Y2TeSe2 (Immm), interstitial Se by r2SCAN+rVV10 with HSE06 band edges (remark: further charges may be stable) -> number of unpaired electrons in the +3 charge state 1, number of unpaired electrons in the 0 charge state 0.00, number of unpaired electrons in the -1 charge state 1, number of unpaired electrons in the -2 charge state 0.00
BN (P6_3/mmc), migration of the Ti interstitial, hexagonal, 2+ charge state, unpaired electrons: 2 by r2SCAN -> 2D migration barrier in the (0 0 1) plane 0.90 eV
(0 0 1) LaY3O6 surface (C2), YO2 termination above YO, from the bulk band edges by r2SCAN -> E_vac − E_CBM 0.79 eV
Ti4N5 (I4/m) by r2SCAN -> calculated VBM–CBM gap 0.00 eV
(0001) TlSmSe2 surface (R-3m), a half-occupied layer of Tl termination above Se, from the bulk band edges by HSE06 (remark: 4f levels left out) -> E_vac − E_CBM 2.21 eV
(1 0 0) Sr2ZnSbN surface (P2_1/m), N termination above 2 Sr, from the bulk band edges by HSE06 -> E_vac − E_CBM 1.35 eV
Li8PbO6 (R-3), F_O by r2SCAN with HSE06 band edges -> (+/0) thermodynamic transition level above the valence band edge 3.21 eV, (+/0) thermodynamic transition level below the conduction band edge 0.87 eV, (0/−) thermodynamic transition level above the valence band edge 3.40 eV, (0/−) thermodynamic transition level below the conduction band edge 0.69 eV
(0 0 1) Ba2Ti6O13 surface (C2/m), O termination above Ti (out of BaTi) and O, from the bulk band edges by HSE06 -> E_vac − E_CBM 2.11 eV